Formula; Space group; Case; Method; Remark; Smallest-magnitude principal value of the ¹⁷⁷Hf hyperfine tensor [MHz]; Principal component of A(¹⁷⁷Hf) with the second-largest magnitude [MHz]; Principal component of A(¹⁷⁷Hf) with the largest absolute value [MHz]
monoclinic HfO2; P21/c; C on O's site next to a vacancy of O, charge -1, spin 1/2, on the O site with 4 Hf at a mean 2.20 Å and the O site with 3 Hf at a mean 2.08 Å, about C1 symmetry, nucleus: Hf with 6 O at 2.03 to 2.24 Å, with the most spin; HSE06; "hardly checked against measurements for such a metal; the orbital term is left out, and may be large; the isotropic part lacks core polarization"; 205; 211; 251
ordered Hf0.5Zr0.5O2; Pc; O self-interstitial, polar orthorhombic phase, Hf and Zr in alternate (001) planes, charge -1, spin 1/2, about C1 symmetry, nucleus: Hf with 8 O at 2.05 to 2.33 Å, 4.32 Å from the atom with the most spin; HSE06; "this charge is never the stable one; the isotropic part lacks core polarization"; 5.22; 5.32; 16.7
InGaZnO4; P2/m; Hf on In's site next to a vacancy of Zn, Ga and Zn ordered in rows, charge 0, spin 1/2, on the In site with 6 O at a mean 2.19 Å, about C1 symmetry, nucleus: Hf with 7 O at 2.00 to 2.44 Å, part of the defect, 4.31 Å from the atom with the most spin; HSE06; "this charge is never the stable one; the isotropic part lacks core polarization"; -0.14; -0.36; -0.43
HfSiO4; I41/amd; vacancy of O next to a vacancy of Si, charge -3, spin 1/2, about Cs symmetry, nucleus: Hf with 7 O at 2.12 to 2.27 Å, with the most spin; HSE06; "hardly checked against measurements for such a metal; the orbital term is left out, and may be large; the isotropic part lacks core polarization"; 258; 275; 319